First-principles data

When C12H16CdN2S8 (No. 12) (+1.6% (010) biaxial strain) is calculated with r²SCAN+rVV10, the cell volume per atom is 14 Å^3/atom.

We ran rev-vdW-DF2 on Te2PtS6 (No. 12) (+1.5% [010] uniaxial strain) and found that its strain-induced change in total energy is 1.536 meV atom⁻¹ and its applied uniaxial stress (σ > 0 for tension) is 1.433 GPa.

We ran OFR2 on HgLi2GeS3Se (No. 8) and found that its conduction-band effective mass is 0.21 m_0.

When Bi4ZnMgSe8 (No. 160) is calculated with SOGGA (remark: doubtful: it includes the strain energy of another functional's geometry), the ΔEf is -0.4 eV atom⁻¹.

When Co6Nb6Ta (No. 166) (-1.5% (10-10) biaxial strain) is calculated with r2SCAN, the c lattice constant is 25.44 angstrom, the ρ_calc is 10.09 g/cm³, the ⟨dNN⟩ is 2.499 angstrom, the d_min(Ta–first shell) is 2.473 angstrom, the longest Ta–neighbour distance in the first coordination sphere is 2.480 angstrom and the strain component in the direction normal to (10-10) is 1.113 %.

When MgAg2SiS4 (No. 31) is calculated with PBEsol, the theoretical band gap is 1.6 eV.

We ran PET-OMat-S (machine-learned potential) on VSiCSn (Pmm2) and found that its ΔEf is 0.8 eV atom⁻¹.

In the lab, Si (diamond structure, Fd-3m) shows a band gap of 1.12 eV. When elemental silicon (No. 223) is calculated with r2SCAN, the theoretical band gap is 0.0 eV.

When CoLa2MgC (No. 123) is calculated with HSE06, the elastic stiffness constant C33 is 250.2 GPa, the elastic stiffness constant C44 is 38.85 GPa, the νH is 0.295, the longitudinal sound velocity vl (polycrystalline) is 4.746 km s⁻¹, the isotropic aggregate VS is 2.559 km s⁻¹ and the Debye temperature derived from elastic moduli is 304.9 K.

When GaInCd2Ag2 (No. 6) (+1.2% (001) biaxial strain) is calculated with HSE06 (remark: doubtful: it relaxed to a cell whose proportions differ from the given one's by over 8%), the cell volume per atom is 21 Å^3/atom.

When BiMg4Se2Cl (No. 139) is calculated with r2SCAN, the cell volume per atom is 22 Å^3/atom.

When VNbY2O8 (No. 119) (-0.5% (110) biaxial strain) is calculated with HSE06, the theoretical band gap is 5.1 eV.

We ran PBEsol on NbZrSiGe (No. 47) and found that its electronic density of states near the Fermi level (within about 0.2 eV) is 0.560 states/eV per atom and its mean magnitude of the group velocity on the Fermi surface is 5.357 10⁵ m/s.

We ran GW (G0W0 from HSE06) on Cd2MgSSe2 (No. 156) and found that its theoretical band gap is 1.4 eV.

We ran MS2 on NiAs-type zirconium monotelluride (remark: doubtful: it includes the strain energy of another functional's geometry) and found that its E − E(I41md) is 47.94 meV atom⁻¹.

We ran HSE06 on Mn2Mg2S3Se (No. 8) (+3% [001] uniaxial strain) and found that its longest Mn–neighbour distance in the first coordination sphere is 2.539 angstrom and its mean transverse strain ε_trans is -0.969 %.

We ran r²SCAN+rVV10 on Sr3TiSnO7 (I4mm) and found that its cell volume per atom is 13 Å^3/atom.

When W3TaSSe7 (No. 156) is calculated with vdW-DF-cx (remark: doubtful: it includes the strain energy of another functional's geometry), the ΔEf is -0.6 eV atom⁻¹.

When PbAl2BaO6 (No. 148) is calculated with SevenNet-0 (machine-learned potential), the elastic stiffness constant C44 is 22.56 GPa, the νH is 0.296, the longitudinal sound velocity vl (polycrystalline) is 5.039 km s⁻¹, the isotropic aggregate VS is 2.711 km s⁻¹ and the Debye temperature derived from elastic moduli is 362.8 K.

When SnFeMn (No. 62) is calculated with vdW-DF, the electronic density of states near the Fermi level (within about 0.4 eV) is 0.791 states/eV per atom, the degree of spin polarisation around EF is -39.53 % and the largest single-site spin moment (m_max) is 3.341 μB.

We ran r²SCAN-L on Ni6PtPd (No. 187) (spin-polarized, FM) and found that its cell volume per atom is 12 Å^3/atom.

We ran SevenNet-0 (machine-learned potential) on Ir2FeCr (No. 47) (remark: doubtful: it relaxed to a cell whose proportions differ from the given one's by over 8%) and found that its cell volume per atom is 13 Å^3/atom.

When ZnNiPt2 (No. 139) (treated as non-magnetic) is calculated with r2SCAN, the cell volume per atom is 14 Å^3/atom.

We ran HISS on Fe2Pr2O3Se2 (No. 139) and found that its total magnetic moment per atom is 1.3 μB/atom.